Compound & Space group & System & Theory & Average DOS within approximately ±0.2 eV of the Fermi level [states/eV per atom] \\
\hline
Ta2Ni3 & P4/nmm & (110) surface, 4.4 Å film & DFT-HSE06 & 0.444 \\
Pt3Pd & P63/mmc & (0001) surface plane, 7.0 Å thick film & DFT (LDA) & 2.054 \\